## step in which adsorbed CHCHCCHCHC and adsorbed O react to give adsorbed CCHCHCCHC and adsorbed OH on Ru(101̄1)
optB88-vdW//rev-vdW-DF2 results
remark: not checked against measurements
ΔE of reaction with adsorbates at infinite separation: 0.09 eV

## the reaction CH3CH2OH* + I* → CH3CH2O* + HI* on Mo(110)
r²SCAN+rVV10//rev-vdW-DF2 results
remark: not checked against measurements
ΔE of reaction with adsorbates at infinite separation: 0.94 eV